Calculated properties

ordered AlSb0.5As0.5 (space group P-4m2, no. 115), aluminum-site boron, ordered alloy, chemical potentials referenced to the elemental phases; r²SCAN+rVV10 with HSE06 band edges (remark: not checked against measurements); defect formation energy E^f for a mid-gap Fermi level: 2.13 eV; most stable charge state with the Fermi level at midgap: 0.00 e
the reaction Ti(N(CH3)2)2Cl2* → Ti(N(CH3)2)2Cl* + Cl* on Si-terminated C54-TiSi2(111) precovered with 13.9 H per nm², 1.36 nm² cell; harmonic transition-state theory on RPBE//rev-vdW-DF2 (remark: the surface itself rearranges; may include a further rebuilding of the surface; any barrier to entering the layer is left out; may be too fast, as any rise to the separated fragments isn't counted); log₁₀ of the reaction probability per gas-surface collision at 300 °C, without blocking by the layer: -22.2
amorphous ZnSnO3, reaction Zn-O + H2 → Zn-H + H-O of one molecule with one Zn-O bond, at one 1.99 Å bond picked as typical, with the attacked Zn bonded to 4 O, and the leaving O to 4 Zn at angles of 90°, 109° and 113° to the bond; transition-state theory on r²SCAN+rVV10 (remark: not checked against measurements; a learned potential made the glass; other bonds change too; the search is unsure in glasses with a metal; reducing the cations instead may be far more favourable; a higher saddle may lie on the way; no tunnelling or back reaction); common logarithm of the rate per bond in s⁻¹ at sorption equilibrium with 1 bar of gas at 400 °C: -6.1; common logarithm of the rate per bond in s⁻¹ at sorption equilibrium with 1 bar of gas at 900 °C: -0.6
amorphous ternary oxide containing indium and zinc in a mole ratio of 1 to 1, In atom (bonded to 5 O and 1 H; to 6 O without the defect; 2.13 Å from the defect) at an O vacancy holding one H (charge +1; as H on metal; the missing O was bonded to 2 In and 2 Zn; nearest metals Zn at 1.9 Å, In at 2.1 Å, In at 2.2 Å, Zn at 2.3 Å and Zn at 3.0 Å); r²SCAN (remark: such values missed their lab check, which had only other elements; a learned potential made the glass; the sign means little, as η is near 1); ¹¹⁵In quadrupole coupling C_Q (eQV_zz/h): 145 MHz; η (EFG): 0.90
GaN, iron–tin complex (Fe_Ga–Sn_Ga), charge 0, spin 2, about Cs symmetry, nucleus: N with 2 Ga at 1.92 Å, 1 Sn at 2.00 Å and 1 Fe at 2.10 Å, 2.1 Å from the atom with the most spin; HSE; smallest-magnitude principal value of the ¹⁴N hyperfine tensor: 3.41 MHz; intermediate-magnitude principal value of the ¹⁴N hyperfine tensor: 3.85 MHz; principal ¹⁴N hyperfine coupling constant of largest magnitude: 5.41 MHz; part of the ¹⁴N hyperfine constant a_iso due to core-electron spin polarization: -0.33 MHz
reaction AlH(CH3)2I(a) + Cu(a) → Al(CH3)2I(a) + CuH(a) on Al/Cu-terminated (101) θ-CuAl2; harmonic transition-state theory on rev-vdW-DF2 (remark: this method missed its lab check on barriers; a bond is so stretched that an adsorbate may be little more than its pieces; further bonds break past the saddle); 200 °C forward rate constant per site at unit coverages, log10(k/s⁻¹): 8.8; 300 °C forward rate constant per site at unit coverages, log10(k/s⁻¹): 9.6; 400 °C forward rate constant per site at unit coverages, log10(k/s⁻¹): 10.2
an O vacancy holding one H in amorphous In-Hf-Zn oxide (In:Hf:Zn = 3:1:2), Fermi level at the conduction band minimum, against ½O2 and ½H2; HSE06 (relaxed in HSE06) (remark: a learned potential made the glass; not checked against measurements); formation energy standard deviation among defect sites, charge +1: 0.27 eV
monoclinic HfO2 (space group P21/c), Zr on Hf's site next to Zr on Hf's site, net spin 0 μB at charge 0 and 1 μB at charge -1; r²SCAN (remark: one charge would lose its carrier to a band; the host also self-traps holes; such values missed their lab check); luminescence band width at 0 K for capture of a hole by the defect with charge -1: 0.51 eV
gaseous SiH2(SH), name: dihydrido(sulfanyl)silicon; binary-encounter-Bethe (BEB) theory on G0W0 levels//ωB97X-D3(BJ) (remark: not checked against measurements); k_ion (Maxwellian electrons, kBT = 2 eV): 4.2e-16 m³/s; k_ion (Maxwellian electrons, kBT = 3 eV): 2.9e-15 m³/s; k_ion (Maxwellian electrons, kBT = 5 eV): 1.6e-14 m³/s; k_ion (Maxwellian electrons, kBT = 10 eV): 7.4e-14 m³/s
GaP, gallium-site chromium, charge 0, spin 3/2, about C3v symmetry, nucleus: P with 3 Ga at 2.35 to 2.38 Å and 1 Cr at 2.36 Å, 2.36 Å from the atom with the most spin, mean of 3 alike; DD-PBE0 on HSE06 geometries (remark: the isotropic part lacks core polarization); isotropic hfcc a(³¹P): -50.6 MHz; ³¹P anisotropic hyperfine coupling constant b (A∥ = a + 2b): -11.3 MHz
h-BN (space group P63/mmc), Mg on B's site, net spin 2 μB at charge +1 and 1 μB at charge 0; HSE (remark: it has rearranged away from the named sites; such values missed their lab check); PL FWHM (0 K, electron capture, initial charge +1): 0.48 eV
formation of [WO2(C4H3O5)(OH)]²⁻ from [WO4]²⁻ and C4H6O5 in aqueous solution with release of H2O, ligand, in any protonation state: L-malate; DLPNO-CCSD(T)/CBS//B3LYP-D4 plus ωB97M-V/SMD solvation with no outer waters (remark: not checked against measurements, and ωB97M-V/SMD's mean absolute error on binding constants is 9.3 log units); log K at 25 °C: 13.9